Calculations on Ca2Pd2Au (Immm) with DFT (r2SCAN) yield a n(Pd 4d) per atom summed over filled states of 9.6, a palladium 4d band centre (filled states only, Fermi level at zero) of -2.81 eV, a n(Au 5d) per atom summed over filled states of 9.8 and a gold 5d band centre (filled states only, Fermi level at zero) of -4.61 eV. With DFT (r2SCAN), we obtain for La2RhPdAs2O2 (P-4m2) a n(La 5d) per atom summed over filled states of 1.4, a lanthanum 5d band centre (filled states only, Fermi level at zero) of -4.34 eV, a n(La 4f) per atom summed over filled states of 0.2, a lanthanum 4f band centre (filled states only, Fermi level at zero) of -3.54 eV, a n(Rh 4d) per atom summed over filled states of 8.3 and a rhodium 4d band centre (filled states only, Fermi level at zero) of -2.96 eV. With DFT (r2SCAN), we obtain for monoclinic CoGeLaSi (P2_1/m) a n(Ge 4s) per atom summed over filled states of 1.4, a germanium 4s band centre (filled states only, Fermi level at zero) of -8.57 eV, a n(Ge 4p) per atom summed over filled states of 2.8, a germanium 4p band centre (filled states only, Fermi level at zero) of -2.81 eV, a n(Si 3p) per atom summed over filled states of 2.9 and a silicon 3p band centre (filled states only, Fermi level at zero) of -3.63 eV. Calculations on YbS2 (P-1) with DFT (r2SCAN) yield a n(Yb 5d) per atom summed over filled states of 1.7, a n(Yb 4f) per atom summed over filled states of 13.5, an ytterbium 4f band centre (filled states only, Fermi level at zero) of -1.00 eV, a n(S 3p) per atom summed over filled states of 4.4 and a sulfur 3p band centre (filled states only, Fermi level at zero) of -3.54 eV. With r2SCAN+rVV10, we obtain for MgAs2Te4 (R-3m) a n(As 4s) per atom summed over filled states of 1.9, a barycentre of the filled part of the As 4s band referenced to the valence band edge E_v of -10.59 eV, a n(As 4p) per atom summed over filled states of 2.9, a barycentre of the filled part of the As 4p band referenced to the valence band edge E_v of -4.12 eV, a n(Te 5s) per atom summed over filled states of 1.9 and a barycentre of the filled part of the Te 5s band referenced to the valence band edge E_v of -10.95 eV. Calculations on orthorhombic Ga2MnY (Cmcm) with DFT (r2SCAN) yield a n(Ga 4p) per atom summed over filled states of 2.4 and a gallium 4p band centre (filled states only, Fermi level at zero) of -2.75 eV. With r2SCAN+rVV10, we obtain for orthorhombic Bi3Fe2La7 (Cmmm) a n(La 5d) per atom summed over filled states of 2.2, a lanthanum 5d band centre (filled states only, Fermi level at zero) of -2.08 eV, a n(La 4f) per atom summed over filled states of 0.2, a lanthanum 4f band centre (filled states only, Fermi level at zero) of -1.44 eV, a n(Fe 3d) per atom summed over filled states of 7.0 and an iron 3d band centre (filled states only, Fermi level at zero) of -1.92 eV. With r2SCAN+rVV10, we obtain for monoclinic AuPSn3 (P2_1/m) a n(Au 5d) per atom summed over filled states of 9.6, a gold 5d band centre (filled states only, Fermi level at zero) of -5.02 eV, a n(Sn 5s) per atom summed over filled states of 1.6, a tin 5s band centre (filled states only, Fermi level at zero) of -6.76 eV, a n(Sn 5p) per atom summed over filled states of 2.3 and a tin 5p band centre (filled states only, Fermi level at zero) of -3.53 eV.